DFT results

formula; system; method; remark; result
T-phase (P42/nmc) Hf₀.₅Zr₀.₅O₂ (112) film with 8 layers of metal ions and vacuum on both sides; indexed using lattice parameters 3.6, 3.6 and 5.2 Å, Hf planes alternating with Zr planes, 1 exchange(s) of type O → 2 F per 37 Å² on each of the two surfaces; r2SCAN+rVV10; "not checked against measurements; it may have no barrier to the lower form; only metastable"; "mean bond length in cation plane 1 from the higher-E_vac surface 2.067 angstrom; mean bond length in cation plane 2 from the higher-E_vac surface 2.112 angstrom; mean bond length in cation plane 3 from the higher-E_vac surface 2.147 angstrom; mean bond length in cation plane 4 from the higher-E_vac surface 2.134 angstrom; mean bond length in cation plane 5 from the higher-E_vac surface 2.130 angstrom; mean bond length in cation plane 6 from the higher-E_vac surface 2.159 angstrom"
free-standing (111)-cut slab of CaF₂-type CeO₂ (Fm-3m) containing 5 cation planes; O-to-N exchange at 3:2, 1× per face per 51 Å² cell; r2SCAN+rVV10; not checked against measurements; "avg. bond length (cation layer no. 1 from the surface, top/bottom avg.) 2.284 angstrom; avg. bond length (cation layer no. 2 from the surface, top/bottom avg.) 2.365 angstrom; avg. bond length (cation layer no. 3 from the surface, top/bottom avg.) 2.350 angstrom"